DFT results

| crystal | symmetry | case | method | K0 [GPa] | measured |
|---|---|---|---|---|---|
| Y3O4 | #166 | - | DFT (r2SCAN) | 150 | - |
| MgAs2O5 | #2 | - | DFT (r2SCAN) | 38 | - |
| La4Se | P4/nmm | - | r2SCAN+rVV10 | 36 | - |
| Na2ZnGeTe4 | #82 | - | DFT (r2SCAN) | 23 | - |
| LiY2CuSe4 | P2/m | - | DFT (r2SCAN) | 50 | - |
| HgCr2O7 | #4 | - | r2SCAN+U | 11 | - |
| LiHgAl3Si3O12 | #147 | - | DFT (r2SCAN) | 100 | - |
| MnRhPdGa | P21/m | - | DFT (r2SCAN) | 174 | - |
| SrCrO3 | P4/mmm | - | r2SCAN+U | 188 | SrCrO3 (perovskite, Pm-3m): bulk modulus = 178 GPa (298 K, high-pressure x-ray diffraction) |
| CsCuSnO3 | #15 | - | r2SCAN+rVV10 | 33 | - |
| Li2FeAlO4 | #7 | - | r2SCAN+U | 93 | - |
| Sc2PN | #194 | - | DFT (r2SCAN) | 142 | - |
| Ti5Si2As2 | #64 | - | DFT (r2SCAN) | 144 | - |
| OsGe2 | C2/m | - | r2SCAN+rVV10 | 186 | - |
| GeAs2O7 | #14 | - | r2SCAN+rVV10 | 54 | - |
| Hf5Si3 | #140 | - | DFT (r2SCAN) | 145 | - |
| Ti2Co | Fd-3m | - | DFT-PBEsol | 163 | - |
| Cd2BeTe3 | P21/c | - | r2SCAN+rVV10 | 41 | - |
| LiLaGeS3 | Pnma | - | r2SCAN+rVV10 | 48 | - |
| YCu2As2 | #164 | non-spin-polarized | r2SCAN+rVV10 | 100 | - |
| Ta3Co20B6 | #225 | - | DFT (r2SCAN) | 262 | - |
| Ni3Ti5GeO15 | P21 | - | r2SCAN+U | 185 | - |
| Sr3LaMnCrO8 | #38 | - | r2SCAN+U | 147 | - |
| AgTaO3 (silver tantalate) | #167 | - | DFT-PBEsol | 197 | - |